We ran PBE0 on F6 Ni1 Sr1 (R-3m) (-4.5% biaxial strain in the (11-20) plane) and found that its computed band gap is 4.58 eV.